DFT results

Q: What does HISS give for Vac_Zn in InGaZnO4 (IGZO) (P2/m, no. 10) (with its cations ordered, net spin 1 μB at charge +1 and 0 μB at charge 0) (remark: one charge is never the lowest (negative U); such values missed their lab check)?
A: The relaxation energy (charge +1, from the geometry of charge 0) is 1.56 eV, the Huang Rhys factor (charge +1, from the geometry of charge 0) is 43, the effective phonon energy (charge +1, along the +1/0 configuration coordinate) is 33 meV, the relaxation energy (charge 0, from the geometry of charge +1) is 1.73 eV, the Huang Rhys factor (charge 0, from the geometry of charge +1) is 44 and the effective phonon energy (charge 0, along the +1/0 configuration coordinate) is 36 meV.

Task: estimate the rev-vdW-DF2//r2SCAN+rVV10 result for the reaction AcOH → OAc* + H* (by O-H scission; AcOH = acetic acid) on bare W(110) slab (1.13 nm² cell) (remark: not checked against measurements).
Answer: reaction energy (from the separated reactants to the adsorbed products) -2.72 eV

Q: What does rev-vdW-DF2 give for AlCl* → Al* + Cl* on Ir(111) (remark: this method puts whole depositions too far uphill)?
A: The reaction energy (each species adsorbed separately) is 0.98 eV.

Q: What does transition-state theory on optB88-vdW//r2SCAN+rVV10 give for the reaction O-H* + Ru(EtCp)2 → O-Ru(EtCp)* + EtCpH (Ru(EtCp)2 = bis(ethylcyclopentadienyl)ruthenium) at a full inhibitor layer of ethanol (bound by EtOH + OH* → C2H5O* + H2O; 5.9 per nm²) on amorphous HfO2 with 6.7 OH per nm² (1.19 nm² cell, gas at 10 Pa) (remark: not checked against measurements; from a constrained structure, not a true saddle; one patch of a glass that a learned potential made; the final products' energy is unknown; with estimated vibrations)?
A: The log10 of the net rate per site in s⁻¹, ignoring competing reactions (150 °C) is -69.4, the log10 of the net rate per site in s⁻¹, ignoring competing reactions (250 °C) is -56.5 and the log10 of the net rate per site in s⁻¹, ignoring competing reactions (350 °C) is -47.7.

Q: What does transition-state theory on r2SCAN+rVV10 give for the reaction HfCp2Cl2 → C10H9Cl2Hf* + H* (by C-H scission; HfCp2Cl2 = dichlorobis(cyclopentadienyl)hafnium) on bare Mo(110) (1.12 nm² cell, gas at 10 Pa) (remark: this method missed its lab check on sticking probabilities; from a constrained structure, not a true saddle; with estimated vibrations)?
A: The log10 of the net rate per site in s⁻¹, ignoring competing reactions (150 °C) is 4.1, the log10 of the net rate per site in s⁻¹, ignoring competing reactions (250 °C) is 4.1, the log10 of the net rate per site in s⁻¹, ignoring competing reactions (350 °C) is 4.0 and the log10 of the net rate per site in s⁻¹, ignoring competing reactions (450 °C) is 4.0.

Task: estimate the r2SCAN+rVV10 result for TaCl5 adsorbed on TiN(111), with a full layer of O in the places of the next N, and H on one O in three (coverage 1.08 per nm², intact) (remark: an idealized termination; a bond of the surface opens).
Answer: shortest bond from adsorbate Cl to surface Ti 2.40 Å, shortest bond from adsorbate Ta to surface H 1.80 Å, shortest hydrogen bond (O-H···Cl, from the surface's H to the acceptor) 2.58 Å and largest change in Ta-Cl bond length on adsorption 0.282 Å

Task: estimate the r2SCAN-D4//ωB97X-D3(BJ) result for the gas-phase dissociation CH2tBu → Me2C=CH2 + CH3 (parent molecule: neopentyl radical) (remark: not checked against measurements).
Answer: bond dissociation energy at 0 K 0.84 eV

Task: estimate the transition-state theory on rev-vdW-DF2//r2SCAN+rVV10 (no better than guessing on published processes) result for the initial uptake of MoCl5 after the inhibitor aniline (100 Pa; a layer with a one-molecule gap in each cell wherever it stays) on OH-terminated Cu2O(100) (5.6 bridging groups per nm², a model for native Cu oxide) relative to OH-terminated amorphous SiO2 (4.1 groups per nm²) (precursor at 10 Pa) (remark: this method missed its lab check on sticking probabilities; first steps on ideal surfaces, not a film's selectivity; one patch of a glass that a learned potential made; the slab has a lower form; this approach missed its lab check on selectivity; uptake on SiO2 may be too low; uptake on oxidised Cu is rough).
Answer: log10 of the uptake rate on oxidised Cu over that on SiO2 (400 °C) -0.7

Task: estimate the rev-vdW-DF2 result for an ordered monolayer of the carboxylic acid C5H10O2 (R-COOH → RCOO* + ½ H2, R = butyl) on bare Ru(0001) (5.29 molecules per nm², 1 per cell) (remark: this kind of calculation missed its lab check).
Answer: monolayer thickness (from the uncoated surface's top atom to the molecules', not counting H) 7.4 Å

Task: estimate the RPBE-D3//r2SCAN+rVV10 result for Hf(NEt2)4 adsorbed on hydroxylated anatase TiO2(001), with 4.7 terminal OH per nm² (coverage 0.39 per nm², intact) (remark: not checked against measurements; the gap nearly closes, so it's sensitive to the cell and method; the real surface's reconstruction is left out; at best metastable, as a reacted form is lower in r2SCAN+rVV10).
Answer: adsorption energy (negative if bound) -1.15 eV

Q: What does TASK give for an O vacancy near the interface of an amorphous SiO2 layer on a MoS2 monolayer (1.8 Å into the amorphous SiO2 from interface 1, at a site bonded to 2 Si) (remark: one site in one model; one charge is only metastable; includes a wider rearrangement of the stack; not converged with the cell's size; the same calculation in HSE06 missed its lab check)?
A: The transition level above valence band of monolayer MoS2 (+2/0) is -0.46 eV.

Q: What does rev-vdW-DF2//r2SCAN+rVV10 give for p-toluidine adsorbed on methylated amorphous SiO2 with 2.8 Si-CH3/nm² and 1.4 OH/nm² (model of SiOCH) (1.45 nm² cell) (remark: not checked against measurements; one patch of a glass that a learned potential made; the slab may have a lower form)?
A: The molecular adsorption energy (negative if bound) is -1.00 eV.

Task: estimate the HSE06 result for Al_C in 4H-silicon carbide (on the 2b site with 4 Si neighbours at a mean 1.88 Å) (remark: this charge state isn't settled).
Answer: distance from the Al atom to its nearest neighbour, Si (charge +2) 2.28 Å, displacement of the Al atom from the lattice site (charge +2) 0.01 Å, distance from the Al atom to its nearest neighbour, Si (charge +1) 2.20 Å, displacement of the Al atom from the lattice site (charge +1) 0.06 Å, distance from the Al atom to its nearest neighbour, Si (charge -1) 2.18 Å and displacement of the Al atom from the lattice site (charge -1) 0.01 Å

Q: What does r2SCAN+rVV10 give for SiCl4 on Si(111) terminated by one CH3 group per surface Si atom (coverage 0.87 per nm², intact) (remark: not checked against measurements)?
A: The adsorption energy (negative if bound) is -0.32 eV.

Task: estimate the LAK on r2SCAN geometries result for a Ga atom (neighbours O at 1.81, 1.82, 1.83 and 1.88 Å; nearest metal Ga at 2.97 Å; 2.27 Å from the defect) at an O vacancy holding one H (charge 0; as H on metal; the missing O was bonded to 3 Ga; nearest metals Ga at 1.8 Å, Ga at 1.9 Å, Ga at 2.3 Å, Ga at 2.9 Å and Ga at 3.3 Å) in amorphous Ga-Zn mixed oxide with a molar Ga-to-Zn ratio of 5:1 (remark: a learned potential made the glass; this form is never the stable one in HSE06).
Answer: net s spin on the atom (in its PAW sphere) 0.006 electrons, net p spin on the atom (in its PAW sphere) 0.006 electrons and net d spin on the atom (in its PAW sphere) 0.001 electrons

Task: estimate the RPBE//rev-vdW-DF2 result for the reaction SiClCH2CHCH2* → CH2CHCH2* + SiCl* on Si-terminated MnP-type RhSi(011) (axes b < a < c) (remark: not checked against measurements).
Answer: reaction energy (each species adsorbed separately) -0.22 eV

Task: estimate the rev-vdW-DF2 result for N,N'-dimethyl-2,4-pentanediimine (enamine) adsorbed on bare Cu(111) (coverage 1.14 per nm², intact).
Answer: shortest bond from adsorbate N to surface Cu 2.20 Å

Task: estimate the ωB97M-V//PBE0-D3(BJ) result for the gas-phase reaction Mg(iPr-amd)2 → Mg(iPr-amd) + iPr-amd (iPr-amd: N,N'-diisopropylacetamidinato) (remark: not checked against measurements).
Answer: bond dissociation enthalpy at 298 K 451.8 kJ/mol, Gibbs energy of reaction at 298 K and 1 bar 388 kJ/mol, Gibbs energy of reaction at 500 K and 1 bar 341 kJ/mol and Gibbs energy of reaction at 700 K and 1 bar 295 kJ/mol

Task: estimate the RPBE result for Ni cluster with 6 atoms on Ta(110) (lowest form found, unreacted with the surface) (remark: the same calculation in r2SCAN+rVV10 missed its lab check).
Answer: binding energy per atom against isolated adatoms (positive if bound) 0.02 eV, energy to detach one atom as an isolated adatom -0.09 eV, energy per atom relative to the bulk metal -0.43 eV, binding energy per atom against free atoms (positive if bound) 4.56 eV, energy to split into adsorbed clusters of 4 and 2 atoms -0.06 eV and energy to split into adsorbed clusters of 3 and 3 atoms -0.07 eV

Q: What does RPBE-D3//r2SCAN+rVV10 give for BuSH adsorbed on bare monoclinic WO3(001) (coverage 0.92 per nm², intact) (remark: not checked against measurements)?
A: The adsorption energy (negative if bound) is -1.10 eV.

Task: estimate the r2SCAN+rVV10 result for a vacuum-separated Hf0.5Zr0.5O2 (100) slab containing 6 cation planes and constructed from the antipolar orthorhombic structure (space group Pbca) (indexed on a 10.0 × 5.2 × 5.1 Å cell, Hf and Zr in alternate planes, bare) (remark: this method missed its lab check).
Answer: change from the bulk in the spacing between cation layers 1 and 2 (counted from the surface, mean of both faces) -2.2 %, change from the bulk in the spacing between cation layers 2 and 3 (counted from the surface, mean of both faces) 0.2 % and change from the bulk in the spacing between cation layers 3 and 4 (counted from the surface, mean of both faces) -0.2 %

Q: What does transition-state theory on ωB97M-V//r2SCAN+rVV10 give for the reaction O-H* + GaCl3 → O-GaCl2* + HCl on non-crystalline Al2O3 with 7.2 surface OH groups per square nanometer (1.11 nm² cell, gas at 10 Pa) (remark: r2SCAN+rVV10 missed its lab check on sticking probabilities; includes a surface proton's move; one patch of a glass that a learned potential made; other bonds change too; the saddle covers only part of the step; the slab has a lower form; with estimated vibrations)?
A: The Arrhenius activation energy of the reaction from the adsorbed state (250 °C) is 1.38 eV and the log10 of the rate constant of the reaction from the adsorbed state in s⁻¹ (250 °C) is -1.5.

Q: What does transition-state theory on ωB97M-V//r2SCAN+rVV10 with a CCSD(T) cluster correction give for the reaction N-SiH2(NEt2)* + NH3 → N-SiH2(NH2)* + HNEt2 (co-reactant's ligand exchange; following N-H* + SiH2(NEt2)2 → N-SiH2(NEt2)* + HNEt2; the grafted Si is bonded to one NH of the surface) on NH2/NH-terminated β-Si3N4(0001) (6.0 NH2 nm⁻², 6.0 NH nm⁻²) (1.50 nm² cell) (remark: r2SCAN+rVV10 missed its lab check on barriers)?
A: The log10 of the rate of crossing the barrier in s⁻¹ (from the gas at 1 Torr, per free site, 100 °C) is -15.9, the log10 of the rate of crossing the barrier in s⁻¹ (from the gas at 1 Torr, per free site, 200 °C) is -12.2, the log10 of the rate of crossing the barrier in s⁻¹ (from the gas at 1 Torr, per free site, 300 °C) is -9.8, the log10 of the rate of crossing the barrier in s⁻¹ (from the gas at 1 Torr, per free site, 400 °C) is -8.0, the log10 of the rate constant of crossing the barrier in s⁻¹ (from the adsorbed state, 100 °C) is -8.6 and the log10 of the rate constant of crossing the barrier in s⁻¹ (from the adsorbed state, 200 °C) is -4.3.

Q: What does r²SCAN give for Sn_Si in Si2N2O (disilicon dinitride oxide) (Cmc21, no. 36) (charge 0, atom: Si with 1 O at 1.62 Å and 3 N at 1.72 to 1.73 Å, 3.2 Å from the defect)?
A: The Bader charge of Si (ground state) is 3.12 e and the change in the Bader charge of Si (from the perfect crystal) is -0.01 e.